Computed values

1. dissociation of AlHI into AlH and I in the gas phase: ωB97M-V//ωB97X-D3(BJ) (remark: not checked against measurements) bond dissociation energy at 0 K 1.99 eV
2. the gas-phase dissociation NbO(OH) → NbO + OH: ωB97M-V//ωB97X-D3(BJ) (remark: not checked against measurements) bond dissociation energy at 0 K 4.70 eV
3. gas-phase dissociation BMe3(OH2) → BMe2(OH2) + CH3: r²SCAN-D4//ωB97X-D3(BJ) (remark: not checked against measurements) bond dissociation energy at 0 K 3.90 eV
4. gas-phase dissociation Nb(NtBu)Cl2 → Nb(NtBu)Cl + Cl: r²SCAN-D4//ωB97X-D3(BJ) (remark: not checked against measurements) bond dissociation energy at 0 K 4.98 eV
5. gas-phase dissociation InMe2(OMe) → InMe(OMe) + CH3: B2GP-PLYP-D3(BJ)//ωB97X-D3(BJ) (remark: not checked against measurements) bond dissociation energy at 0 K 2.55 eV
6. dissociation of CHI into CH and I in the gas phase: PBE0-D3(BJ)//ωB97X-D3(BJ) (remark: not checked against measurements; a ground state's spin is unsure) bond dissociation energy at 0 K 2.81 eV
7. gas-phase dissociation Sn(NMe2)3 → Sn(NMe2)2 + NMe2: B2GP-PLYP-D3(BJ)//ωB97X-D3(BJ) (remark: not checked against measurements) bond dissociation energy at 0 K 0.78 eV
8. gas-phase dissociation Al(SiMe3)Cl → Al(SiMe3) + Cl: B2GP-PLYP-D3(BJ)//ωB97X-D3(BJ) (remark: not checked against measurements) bond dissociation energy at 0 K 4.03 eV
9. the gas-phase dissociation tBuOH → CH3C(CH2)(CH3)OH + H, parent molecule: tert-butanol: r²SCAN-D4//ωB97X-D3(BJ) (remark: not checked against measurements) bond dissociation energy at 0 K 4.12 eV
10. the gas-phase dissociation Al(iBu)Cl2 → AlCl2 + iBu: CCSD(T)//ωB97X-D3(BJ) (remark: not checked against measurements) bond dissociation energy at 0 K 3.44 eV
11. the gas-phase dissociation SiH2(NH2)2 → SiH2(NH2) + NH2: B2GP-PLYP-D3(BJ)//ωB97X-D3(BJ) (remark: not checked against measurements) bond dissociation energy at 0 K 4.51 eV
12. dissociation of SnOCl2 into SnCl2 and O in the gas phase: PBE0-D3(BJ)//ωB97X-D3(BJ) (remark: not checked against measurements) bond dissociation energy at 0 K 2.18 eV
13. the gas-phase dissociation SnH2(C2H4) → SnH2 + C2H4: B2GP-PLYP-D3(BJ)//ωB97X-D3(BJ) (remark: not checked against measurements) bond dissociation energy at 0 K 0.57 eV
14. dissociation of MoHF2 into MoHF and F in the gas phase: ωB97M-V//ωB97X-D3(BJ) (remark: not checked against measurements) bond dissociation energy at 0 K 5.37 eV
15. B(AsH3)(g) dissociating to B(g) and AsH3(g): B2GP-PLYP-D3(BJ)//ωB97X-D3(BJ) (remark: not checked against measurements) bond dissociation energy at 0 K 0.22 eV
16. gas-phase dissociation dmap → (CH3)2NCH2CHCH3 + O, parent molecule: 1-dimethylamino-2-propoxyl radical: CCSD(T)//ωB97X-D3(BJ) (remark: not checked against measurements) bond dissociation energy at 0 K 3.95 eV
17. the gas-phase dissociation AlF3(py) → AlF2(py) + F, py: pyridine: r²SCAN-D4//ωB97X-D3(BJ) (remark: not checked against measurements) bond dissociation energy at 0 K 6.97 eV
18. the gas-phase dissociation As(SiH3)2 → As(SiH3) + SiH3: PBE0-D3(BJ)//ωB97X-D3(BJ) (remark: not checked against measurements) bond dissociation energy at 0 K 2.66 eV
19. dissociation of GeClBr2 into GeClBr and Br in the gas phase: B2GP-PLYP-D3(BJ)//ωB97X-D3(BJ) (remark: not checked against measurements) bond dissociation energy at 0 K 1.45 eV
20. gas-phase dissociation Nb(vinyl)Cl4 → Nb(vinyl)Cl3 + Cl: B2GP-PLYP-D3(BJ)//ωB97X-D3(BJ) (remark: not checked against measurements) bond dissociation energy at 0 K 3.22 eV
21. gas-phase dissociation InEtCl → InEt + Cl: PBE0-D3(BJ)//ωB97X-D3(BJ) (remark: not checked against measurements) bond dissociation energy at 0 K 2.97 eV
22. gas-phase dissociation WO2(NMe2) → WO2 + NMe2: r²SCAN-D4//ωB97X-D3(BJ) (remark: not checked against measurements) bond dissociation energy at 0 K 4.25 eV
23. the gas-phase dissociation GeMe2(NMe2) → GeMe(NMe2) + CH3: r²SCAN-D4//ωB97X-D3(BJ) (remark: not checked against measurements) bond dissociation energy at 0 K 1.43 eV
24. the gas-phase dissociation IrHF3 → IrHF2 + F: r²SCAN-D4//ωB97X-D3(BJ) (remark: not checked against measurements) bond dissociation energy at 0 K 3.03 eV
25. reaction NiCl2(AsH3)(g) → NiCl2(g) + AsH3(g): ωB97M-V//ωB97X-D3(BJ) (remark: not checked against measurements) bond dissociation energy at 0 K 0.61 eV
26. In(OAc)(g) dissociating to In(g) and OAc(g): PBE0-D3(BJ)//ωB97X-D3(BJ) (remark: not checked against measurements) bond dissociation energy at 0 K 4.17 eV
27. gas-phase dissociation InH(NEtMe) → InH + NEtMe: r²SCAN-D4//ωB97X-D3(BJ) (remark: not checked against measurements) bond dissociation energy at 0 K 1.10 eV
28. gas-phase dissociation SnMe2(OH) → SnMe(OH) + CH3: PBE0-D3(BJ)//ωB97X-D3(BJ) (remark: not checked against measurements) bond dissociation energy at 0 K 1.29 eV
29. gas-phase dissociation InF3(NCMe) → InF2(NCMe) + F, NCMe: acetonitrile: B2GP-PLYP-D3(BJ)//ωB97X-D3(BJ) (remark: not checked against measurements) bond dissociation energy at 0 K 4.78 eV
30. gas-phase dissociation Zr(MeCp)Me(OMe) → Zr(MeCp)(OMe) + CH3: PBE0-D3(BJ)//ωB97X-D3(BJ) (remark: not checked against measurements) bond dissociation energy at 0 K 2.91 eV
31. gas-phase bond fission C4H2 → 2 C2H, parent molecule: butadiyne: CCSD(T)//ωB97X-D3(BJ) (remark: not checked against measurements) bond dissociation energy at 0 K 6.94 eV
32. gas-phase dissociation CuCp(SMe2) → CuCp + Me2S: ωB97M-V//ωB97X-D3(BJ) (remark: not checked against measurements) bond dissociation energy at 0 K 1.54 eV